{"compound": "RbMgSbBr6", "space_group": "P312", "system": "(11-20) surface, 14.1 Å film", "method": "SOGGA", "calculated lowest direct band-gap energy E_dir [eV]": 2.858}
{"compound": "sodium beryllium phosphide (NaBeP)", "space_group": "P4/nmm", "system": "(101)-oriented surface, 13.0 Å film", "method": "sX-LDA", "calculated lowest direct band-gap energy E_dir [eV]": 0.840}
{"compound": "strontium arsenide (Sr₃As₂)", "space_group": "Immm", "method": "mTASK", "calculated lowest direct band-gap energy E_dir [eV]": 2.633}
{"compound": "Sb₂S₂Te", "space_group": "R3m", "system": "nanosheet, 2 layers", "method": "rVV10", "calculated lowest direct band-gap energy E_dir [eV]": 0.408}
{"compound": "MgPb3S4", "space_group": "R-3m", "system": "(11-20) surface, 8.1 Å film", "method": "PBEsol", "calculated lowest direct band-gap energy E_dir [eV]": 1.592}
{"compound": "calcium lanthanum copper telluride (CaLaCuTe₃)", "space_group": "P2₁/m", "system": "(010)-oriented surface, 4.3 Å film", "method": "HSE03", "calculated lowest direct band-gap energy E_dir [eV]": 2.433}
{"compound": "LiSrP", "space_group": "P63/mmc", "system": "(11-20) surface, 10.9 Å film", "method": "rVV10", "calculated lowest direct band-gap energy E_dir [eV]": 0.859}
{"compound": "Zn2In2O5", "space_group": "R3m", "system": "(11-20) surface, 3.4 Å film", "method": "HSE06", "calculated lowest direct band-gap energy E_dir [eV]": 2.514}
{"compound": "magnesium silver aluminum selenide (Mg₂AgAlSe₄)", "space_group": "I-42m", "system": "(100)-oriented surface, 5.9 Å film", "method": "r²SCAN", "calculated lowest direct band-gap energy E_dir [eV]": 1.845}
{"compound": "Cd4S3Te", "space_group": "Cm", "system": "(010) surface, 6.4 Å film", "method": "BLYP", "calculated lowest direct band-gap energy E_dir [eV]": 1.958}
{"compound": "beryllium mercury sulfide (BeHgS₂)", "space_group": "Pmn2₁", "system": "(100)-oriented surface, 3.7 Å film", "method": "r²SCAN", "calculated lowest direct band-gap energy E_dir [eV]": 2.842}
{"compound": "potassium lithium zinc telluride (KLiZnTe₂)", "space_group": "C2/m", "system": "(100)-oriented surface, 12.0 Å film", "method": "N12-SX", "calculated lowest direct band-gap energy E_dir [eV]": 2.367}
{"compound": "BaCdS2", "space_group": "Pnma", "system": "(001) surface, 13.8 Å film", "method": "PBEsol", "calculated lowest direct band-gap energy E_dir [eV]": 2.002}
{"compound": "strontium magnesium antimonide (Sr₂MgSb₂)", "space_group": "Cmc2₁", "method": "HSE06", "calculated lowest direct band-gap energy E_dir [eV]": 1.671, "m_h* (harmonic average over directions) [m₀]": 0.433}
{"compound": "(10-10)-oriented intermetallic CsSnBi surface", "space_group": "P6₃mc", "system": "4.0 Å film", "method": "PBEsol", "calculated lowest direct band-gap energy E_dir [eV]": 0.371}
{"compound": "SrRhO6I", "space_group": "P312", "system": "(11-20) surface, 10.4 Å film", "method": "r2SCAN+rVV10", "calculated lowest direct band-gap energy E_dir [eV]": 1.134}